Mo(211) + 12.4 Br/nm² (adsorbed on the bare surface), reaction 1/2 Br2(g) → Br(surface), 0.97 nm² surface cell by RPBE//r2SCAN+rVV10 (remark: r2SCAN+rVV10 missed its lab check; a rebuilt layer, which a real surface needn't reach; r2SCAN+rVV10's magnetism here may be an artefact) -> mean reaction energy between zero coverage and this coverage -1.40 eV, coverage-averaged reaction energy, 8.3 nm⁻² → this coverage 0.01 eV
TiSi2(C54)(001), rearranged from the bare surface, at 5.1 adsorbed O per nm², reaction 1/2 O2(g) → O(surface), 1.57 nm² surface cell by r2SCAN+rVV10 (remark: not checked against measurements; a rebuilt layer, which a real surface needn't reach) -> mean reaction energy between zero coverage and this coverage -4.23 eV, coverage-averaged reaction energy, 3.8 nm⁻² → this coverage -4.16 eV
surface obtained from bare rutile SnO2(110) by removing 1.6 O per nm² and incorporating 2 Br for every O lost, reaction O(surface) + Br2(g) → 2 Br(surface) + 1/2 O2(g), 1.29 nm² surface cell by r2SCAN+rVV10 (remark: not checked against measurements; sensitive to the slab's thickness) -> mean reaction energy between zero coverage and this coverage -1.12 eV
Au(111) + 13.7 Cl/nm² (adsorbed on the bare surface), reaction Cl(g) → Cl(surface), 0.87 nm² surface cell by rev-vdW-DF2//r2SCAN+rVV10 (remark: r2SCAN+rVV10 missed its lab check; a rebuilt layer, which a real surface needn't reach) -> mean reaction energy between zero coverage and this coverage -2.15 eV
originally bare (1-102) face of alpha-Al2O3 after uptake of 4.1 HF molecules per square nanometer, reaction HF(g) → HF(surface, split or whole), 1.22 nm² surface cell by RPBE//r2SCAN+rVV10 (remark: not checked against measurements) -> mean reaction energy between zero coverage and this coverage -1.74 eV, coverage-averaged reaction energy, 1.6 nm⁻² → this coverage -1.72 eV
I-adsorbed InP(110) (θ = 10.9 I/nm², initially adsorbate-free surface), reaction I(g) → I(surface), 1.47 nm² surface cell by r2SCAN+rVV10 (remark: this method missed its lab check on metals; a rebuilt layer, which a real surface needn't reach) -> mean reaction energy between zero coverage and this coverage -2.10 eV
4H-SiC(0001) with each top Si singly capped by H, 6.1 H per nm² of which are replaced by Br, reaction H(surface) + HBr(g) → Br(surface) + H2(g), 0.98 nm² surface cell by (RPA+rSE)@PBEsol//r2SCAN+rVV10 (remark: r2SCAN+rVV10 missed its lab check on metals; on the hexagonally stacked one of this polytype's two terraces) -> mean reaction energy between zero coverage and this coverage -0.81 eV
GaN(0001), with NH2 on three in four of the top Ga atoms and NH3 on the rest, after replacing 1.0 NH2 per nm² by Br, reaction NH2(surface) + HBr(g) → Br(surface) + NH3(g), 1.05 nm² cell by RPBE//r2SCAN+rVV10 (remark: not checked against measurements; the polar slab has an unscreened field) -> mean reaction energy between zero coverage and this coverage -1.13 eV
initially bare m-WO3(001) after substitution of 5.5 O/nm² by 2 F per O removed, reaction O(surface) + 2 HF(g) → 2 F(surface) + H2O(g), 1.08 nm² surface cell by r2SCAN+rVV10 (remark: not checked against measurements; a rebuilt layer, which a real surface needn't reach) -> mean reaction energy between zero coverage and this coverage -0.78 eV, coverage-averaged reaction energy, 3.7 nm⁻² → this coverage -0.30 eV
W(110), with half a layer of O in threefold hollows (2×1), after adsorbing 10.6 F per nm², reaction HF(g) → F(surface) + 1/2 H2(g), 1.13 nm² cell by rev-vdW-DF2//r2SCAN+rVV10 (remark: r2SCAN+rVV10 missed its lab check; a rebuilt layer, which a real surface needn't reach) -> mean reaction energy between zero coverage and this coverage -0.78 eV
mixed H/F-terminated Ge(111), made from the one-H-per-top-Ge-atom surface by replacing 7.2 H per nm² with F, reaction H(surface) + 1/2 F2(g) → F(surface) + 1/2 H2(g), 1.25 nm² surface cell by r2SCAN+rVV10 (remark: this method missed its lab check on metals) -> mean reaction energy between zero coverage and this coverage -3.10 eV
rearranged form of hydroxylated tetragonal SrTiO3(001), SrO-ended, with OH that bridge two Sr and lattice OH, after replacing 3.3 OH per nm² by F, reaction OH(surface) + HF(g) → F(surface) + H2O(g), 1.21 nm² cell by r2SCAN+rVV10 (remark: not checked against measurements) -> mean reaction energy between zero coverage and this coverage -0.78 eV, coverage-averaged reaction energy, 1.7 nm⁻² → this coverage -0.77 eV
initially bare α-MoO3(010), after replacing 1.5 O per nm² by S, reaction O(surface) + 1/2 S2(g) → S(surface) + 1/2 O2(g), 1.29 nm² cell by RPBE//r2SCAN+rVV10 (remark: not checked against measurements; the slab may be too thin) -> mean reaction energy between zero coverage and this coverage 1.65 eV
Si(100) slab with I surface coverage of 6.8 atoms per square nanometre, built from the bare p(2×2) surface with buckled dimers, reaction HI(g) → I(surface) + 1/2 H2(g), 1.18 nm² surface cell by r2SCAN+rVV10 (remark: this method missed its lab check on metals) -> mean reaction energy between zero coverage and this coverage -1.88 eV
Rh(111) + 24.1 F/nm² (adsorbed on the bare surface), reaction F(g) → F(surface), 0.75 nm² surface cell by rev-vdW-DF2//r2SCAN+rVV10 (remark: r2SCAN+rVV10 missed its lab check; a rebuilt layer, which a real surface needn't reach; r2SCAN+rVV10's magnetism here may be an artefact) -> mean reaction energy between zero coverage and this coverage -3.27 eV
Nb(110) + 26.1 F/nm² (adsorbed on the bare surface), reaction 1/2 F2(g) → F(surface), 0.92 nm² surface cell by RPBE//r2SCAN+rVV10 (remark: r2SCAN+rVV10 missed its lab check; a rebuilt layer, which a real surface needn't reach) -> mean reaction energy between zero coverage and this coverage -3.85 eV, coverage-averaged reaction energy, 19.5 nm⁻² → this coverage -3.42 eV
diamond(100)-(2×1), with one H on each dimer atom, after replacing 15.8 H per nm² by Br, reaction H(surface) + HBr(g) → Br(surface) + H2(g), 1.01 nm² surface cell by rev-vdW-DF2//r2SCAN+rVV10 (remark: r2SCAN+rVV10 missed its lab check on metals; a rebuilt layer, which a real surface needn't reach) -> mean reaction energy between zero coverage and this coverage 2.01 eV, coverage-averaged reaction energy, 11.9 nm⁻² → this coverage 2.92 eV
initially bare GaAs(110), after adsorbing 13.3 H per nm², reaction H(g) → H(surface), 1.35 nm² cell by rev-vdW-DF2//r2SCAN+rVV10 (remark: r2SCAN+rVV10 missed its lab check on metals; a rebuilt layer, which a real surface needn't reach) -> mean reaction energy between zero coverage and this coverage -2.36 eV
Pd(111) + 5.1 F/nm² (adsorbed on the bare surface), reaction F(g) → F(surface), 0.79 nm² surface cell by rev-vdW-DF2//r2SCAN+rVV10 (remark: r2SCAN+rVV10 missed its lab check; its electronic state is in doubt; r2SCAN+rVV10's magnetism here may be an artefact) -> mean reaction energy between zero coverage and this coverage -3.29 eV
initially bare cubic TaN(100), after replacing 7.8 N per nm² by 3 F each, reaction N(surface) + 3 HF(g) → 3 F(surface) + NH3(g), 0.77 nm² cell by RPBE//r2SCAN+rVV10 (remark: not checked against measurements; a rebuilt layer, which a real surface needn't reach; r2SCAN+rVV10's magnetism here may be an artefact; the slab may be too thin; the starting surface has a lower form) -> mean reaction energy between zero coverage and this coverage -3.49 eV, coverage-averaged reaction energy, 5.2 nm⁻² → this coverage -3.15 eV
rearranged form of bare β-Si3N4(0001), after adsorbing 0.7 HF per nm², reaction HF(g) → HF(surface, split or whole), 1.50 nm² cell by RPBE//r2SCAN+rVV10 (remark: not checked against measurements; its edge-sharing tetrahedra may be unusually reactive) -> mean reaction energy between zero coverage and this coverage -3.62 eV
bixbyite Y2O3(111), initially bare, in which S has replaced 0.5 O nm⁻², reaction O(surface) + H2S(g) → S(surface) + H2O(g), 1.94 nm² surface cell by RPBE//r2SCAN+rVV10 (remark: not checked against measurements) -> mean reaction energy between zero coverage and this coverage -0.15 eV
restructured fluorinated hexagonal La2O3(0001) bearing F, with 3.3 O per nm² each replaced by 2 F, reaction O(surface) + 2 HF(g) → 2 F(surface) + H2O(g), 1.20 nm² surface cell by r2SCAN+rVV10 (remark: not checked against measurements; a rebuilt layer, which a real surface needn't reach; the slab may be too thin) -> mean reaction energy between zero coverage and this coverage -2.44 eV, coverage-averaged reaction energy, 2.5 nm⁻² → this coverage -2.67 eV
hydroxyl-terminated monoclinic-phase ZrO2(001) carrying 7.5 bridging OH groups per nm², after 5.6 OH groups per nm² were each replaced by one F, reaction OH(surface) + HF(g) → F(surface) + H2O(g), 1.07 nm² surface cell by RPBE//r2SCAN+rVV10 (remark: not checked against measurements) -> mean reaction energy between zero coverage and this coverage -0.54 eV, coverage-averaged reaction energy, 3.7 nm⁻² → this coverage -0.47 eV
Ir(111) + 1.3 O/nm² (adsorbed on the bare surface), reaction H2O(g) → O(surface) + H2(g), 0.76 nm² surface cell by r2SCAN+rVV10 (remark: this method missed its lab check) -> mean reaction energy between zero coverage and this coverage 0.49 eV
initially bare MgO(100) with 0.7 × 10¹⁴ O cm⁻² replaced by S, reaction O(surface) + 1/2 S2(g) → S(surface) + 1/2 O2(g), 1.41 nm² surface cell by RPBE//r2SCAN+rVV10 (remark: not checked against measurements) -> mean reaction energy between zero coverage and this coverage 1.87 eV
initially pristine α-quartz SiO2(0001) siloxane surface in which 3.5 oxygen atoms per nm² have each been exchanged for 2 Cl, reaction O(surface) + 2 HCl(g) → 2 Cl(surface) + H2O(g), 1.44 nm² surface cell by rev-vdW-DF2//r2SCAN+rVV10 (remark: not checked against measurements; a rebuilt layer, which a real surface needn't reach) -> mean reaction energy between zero coverage and this coverage -0.51 eV
initially bare Ru(10-10), after adsorbing 8.7 Cl per nm², reaction HCl(g) → Cl(surface) + 1/2 H2(g), 0.92 nm² cell by rev-vdW-DF2//r2SCAN+rVV10 (remark: r2SCAN+rVV10 missed its lab check; r2SCAN+rVV10's magnetism here may be an artefact) -> mean reaction energy between zero coverage and this coverage -1.50 eV
F-adsorbed HfN(100) (θ = 29.4 F/nm², initially adsorbate-free surface), reaction 1/2 F2(g) → F(surface), 0.81 nm² surface cell by r2SCAN+rVV10 (remark: not checked against measurements; a rebuilt layer, which a real surface needn't reach; the slab may be too thin) -> mean reaction energy between zero coverage and this coverage -4.55 eV, coverage-averaged reaction energy, 19.6 nm⁻² → this coverage -3.94 eV
initially bare Al(100), after adsorbing 0.8 N per nm², reaction N(g) → N(surface), 1.27 nm² cell by rev-vdW-DF2//r2SCAN+rVV10 (remark: r2SCAN+rVV10 missed its lab check; a rebuilt layer, which a real surface needn't reach) -> mean reaction energy between zero coverage and this coverage -6.39 eV
rearranged form of fluorinated wurtzite ZnO(10-10), with F, after replacing 1.5 O per nm² by 2 F each, reaction O(surface) + 2 HF(g) → 2 F(surface) + H2O(g), 1.34 nm² cell by rev-vdW-DF2//r2SCAN+rVV10 (remark: not checked against measurements; a rebuilt layer, which a real surface needn't reach) -> mean reaction energy between zero coverage and this coverage -0.55 eV, coverage-averaged reaction energy, 0.7 nm⁻² → this coverage -0.49 eV
initially bare CoSi2(111), ending in a Si-Co-Si trilayer, after adsorbing 8.2 I per nm², reaction HI(g) → I(surface) + 1/2 H2(g), 1.10 nm² cell by r2SCAN+rVV10 (remark: not checked against measurements) -> mean reaction energy between zero coverage and this coverage -1.39 eV